Task: estimate the DFT-r2SCAN result for Hf4ZnC2P in P-6m2.
Answer: wavelength (dip in reflectance) 650 nm and reflectance (dip in reflectance) 28 %

Q: What does r²SCAN+rVV10 shifted to the HSE06 gap give for Sr2Ca3Sb4 in P2_1/c?
A: The calculated onset above band gap is 0.23 eV, the onset of direct absorption at 10 per μm is 2.10 eV, the direct absorption at 589 nm is 10 per μm and the efficiency of an ideal solar cell 0.5 μm thick by direct absorption is 14.5 %.